a Si vacancy near the interface of SiO2 on 4H-SiC(11-20), 6.8 Å into the 4H-SiC from interface 1, at a site bonded to 4 C | HSE (remark: one site in one model; one charge is only metastable; this method missed its lab check) | optical charge-transition level from charge -3 to -4, relative to the 4H-SiC VBM 3.75 eV | relaxation energy after the vertical transition from charge -3 to -4 0.42 eV | optical charge-transition level from charge -4 to -3, relative to the 4H-SiC VBM 2.95 eV | relaxation energy after the vertical transition from charge -4 to -3 0.38 eV | 1D configuration coordinate offset ΔQ, charge states -3/-4 0.9 amu^½ Å